First-principles data

Crystal  Space group  System  Functional  Result
KBaPuO4  I4mm  -  r2SCAN meta-GGA  calculated least direct gap 1.15 eV; calculated band gap with spin-orbit coupling 0.77 eV
LaNi3In6 intermetallic  Pmmn, orthorhombic  -  r2SCAN meta-GGA  interband ε2 (0.5 eV) 66; interband ε2 (0.75 eV) 35; interband ε2 (1 eV) 28; interband ε2 (1.25 eV) 29; interband ε2 (1.5 eV) 26; interband ε2 (2 eV) 20
Cs3CuCd2Cl9 (cesium copper cadmium chloride)  P-3m1, trigonal  -  r2SCAN+rVV10  net magnetic moment 0.07 μB/atom
Tl2Cu2NiF6 (thallium copper nickel fluoride)  C2/m, monoclinic  -  r2SCAN+U  electron mass (at 6° from the normal to the ab plane) 0.63 m_e; electron mass (along b) 0.67 m_e; electron mass (at 6° from a) 0.93 m_e
Zr2Mn2C3 (zirconium manganese carbide)  C2/m, monoclinic  -  r2SCAN meta-GGA  formation energy -0.54 eV/atom
Ti2Rh5Pt intermetallic  Pbam, orthorhombic  -  r2SCAN meta-GGA  formation energy -0.75 eV/atom
CaPdZn  Pnma  -  r2SCAN meta-GGA  bulk modulus 72 GPa
Mo2FeNi intermetallic  P4/mmm, tetragonal  -  r2SCAN meta-GGA  permittivity at 633 nm (ε1) -3.0; permittivity at 633 nm (ε2) 30
NaNiPaSe3 (sodium nickel protactinium selenide)  Cmcm, orthorhombic  -  r2SCAN meta-GGA  volume 23.2 Å³/atom
C10H10Cl2N2O8  P21/c, monoclinic  -  r2SCAN+SOC  valence spin splitting 0.00 meV; valence spin splitting coefficient α 0.00 eV Å; conduction spin splitting 0.00 meV; conduction spin splitting coefficient α 0.00 eV Å
NpOsPN  P4/nmm, tetragonal  189Os Mössbauer spectrum  r2SCAN meta-GGA  isomer shift against a source of ¹⁸⁹Ir (Os) 0.53 mm/s
Na2MnUN4  P2/m  -  r2SCAN meta-GGA  field gradient Vzz (Mn) -7.01 ×10²¹ V/m²; field gradient's asymmetry (Mn) 0.36; quadrupole coupling size (Mn) 55.9 MHz; highest NQR line (Mn) 16.4 MHz
HgCdIn2I4 (mercury cadmium indium iodide)  C2/m, monoclinic  -  HSE06 hybrid DFT  calculated band gap 1.22 eV
YZn2Ge (yttrium zinc germanide)  P4/mmm, tetragonal  -  r2SCAN meta-GGA  absorption of a small sphere in water (400 to 700 nm) 13 μm²/μm³; absorption of a small sphere in water (700 to 1350 nm) 3.8 μm²/μm³
Ba2MoN3 (barium molybdenum nitride)  Cmce, orthorhombic  -  r2SCAN meta-GGA  electrons per atom (filled shells, Ba 5p) 5.9; band centre from the Fermi level (filled shells, Ba 5p) -14.26 eV; electrons per atom (filled shells, Mo 4d) 4.1; band centre from the Fermi level (filled shells, Mo 4d) -5.19 eV; electrons per atom (filled shells, N 2p) 4.3; band centre from the Fermi level (filled shells, N 2p) -4.22 eV
Y3InO (yttrium indium oxide)  C2/c, monoclinic  -  r2SCAN meta-GGA  quadrupole coupling size (O) 2.26 MHz; highest NQR line (O) 0.671 MHz
ScPd4Zn3 intermetallic  R-3m, rhombohedral  -  r2SCAN meta-GGA  states at the Fermi level per eV per atom of its element (Sc 3d) 0.72; states at the Fermi level per eV per atom of its element (Pd 4d) 0.25; states at the Fermi level per eV per atom of its element (Zn 3d) 0.007
CuHfTiS4 (copper hafnium titanium sulfide)  Imma, orthorhombic  -  r2SCAN meta-GGA  log moment slope with log volume 2.49; hydrostatic bulk modulus 90.7 GPa
GeNb4Te4  Pbam, orthorhombic  -  r2SCAN+rVV10  volume 26.6 Å³/atom
Mg4CuIn3  P4/mmm  -  r2SCAN meta-GGA  interband ε2 (3 eV) 8.2; interband ε2 (5 eV) 2.2
Zr6Fe2Ir intermetallic  Immm, orthorhombic  -  r2SCAN meta-GGA  mean Bader basin volume (Zr) 17.2 Å³; mean Bader basin volume (Fe) 19.5 Å³; mean Bader basin volume (Ir) 30.7 Å³
BaLa5Sb6 (barium lanthanum antimonide)  C2/m, monoclinic  -  r2SCAN+rVV10  formation energy -1.41 eV/atom
TlSc2PuO8 (thallium scandium plutonium oxide)  Cmmm, orthorhombic  -  r2SCAN shifted to the HSE06 gap  refractive index at long wavelengths 2.33; electronic permittivity 5.43; refractive index at 589 nm 2.49; birefringence at long wavelengths 0.155; birefringence at 589 nm 0.197; onset of direct absorption at 1 per μm 2.84 eV
4H-SnS2  -  -  r2SCAN+rVV10  electrons per atom (filled shells, Sn 5s) 1.2; band centre from the valence band top (filled shells, Sn 5s) -7.51 eV; electrons per atom (filled shells, Sn 5p) 2.0; electrons per atom (filled shells, S 3p) 4.5; band centre from the valence band top (filled shells, S 3p) -1.91 eV